DFT results

Crystal	Case	Method	Remark	²H C_Q [MHz]	Quadrupolar asymmetry parameter ηQ
amorphous InGaZnO_x (In/Ga/Zn molar ratio 3/1/1)	H atom (neighbours Zn at 1.72 Å (which has 4 O), In at 1.76 Å (4 O); nearest O at 2.22 and 2.64 Å) at interstitial H (charge -1; as H on metal; nearest metals Zn at 1.7 Å, In at 1.8 Å, Zn at 2.8 Å, Ga at 3.1 Å and In at 3.2 Å)	LAK on r2SCAN geometries	such values missed their lab check, which had only other elements; a learned potential made the glass; usually not the lowest form at this charge	0.070	0.32